Simulation summary

## triclinic Y4Ni2InSn4 (P-1), neutral Y-site vacancy (16-fold site), relative to the pure elements, supercell of 33 atoms
r2SCAN+rVV10 results
formation energy: 3.40 eV

## orthorhombic SrSnS3 (Cmcm), neutral native Sr interstitial, relative to the pure elements, supercell of 30 atoms
rev-vdW-DF2 results
remark: doubtful: it includes the strain energy of another functional's geometry
formation energy: -0.28 eV

## trigonal InGa3P2As2 (P3m1), neutral Ga on the In site, relative to the pure elements, supercell of 32 atoms
r2SCAN results
formation energy: -0.33 eV

## trigonal In2Ga2PAs3 (P3m1), neutral Ga on the P site, relative to the pure elements, supercell of 32 atoms
r2SCAN results
remark: doubtful
formation energy: 1.86 eV